[GGA-PBEsol] NiAs-type TiSe [P6₃/mmc]: calculated band gap = 0.00 eV
[LAK] tetragonal Mo₆AlPt [P4̄m2], m/n superlattice, m = 2, n = 2: calculated band gap = 0.00 eV
[HSE12] trigonal NbSeS [P3m1], m/n superlattice, m = 3, n = 3: calculated band gap = 0.00 eV
[r²SCAN] tetragonal CdTiAl₂ [P4/mmm]: calculated band gap = 0.00 eV
[HSE] cubic VIr₃ [Pm3̄m]: calculated band gap = 0.00 eV
[r²SCAN] orthorhombic CuNiAlB₂ [Cmmm], m/n superlattice, m = 2, n = 2: calculated band gap = 0.00 eV
[HSE] rhombohedral ZnCdC₂N₄ [R3̄m], m/n superlattice, m = 2, n = 2: calculated band gap = 3.51 eV
[LDA] hexagonal Ti₂ON [P6̄2m], m/n superlattice, m = 1, n = 1: calculated band gap = 0.00 eV
[GGA-PBEsol] cubic Pd₂AuSn [Fm3̄m]: calculated band gap = 0.00 eV
[HSE12] β-Ti₃Au [Pm3̄n]: calculated band gap = 0.00 eV; vs lab value: band gap = 0 eV (A15, a metal, no gap)
[r²SCAN] rock-salt ScN [Fm-3m]: calculated band gap = 0.34 eV; vs lab value: band gap = 0.9 eV
[TPSSh] tetragonal ordered Sn₀.₅Ge₀.₅S₂ [I4̄], m/n superlattice, m = 1, n = 1: calculated band gap = 3.07 eV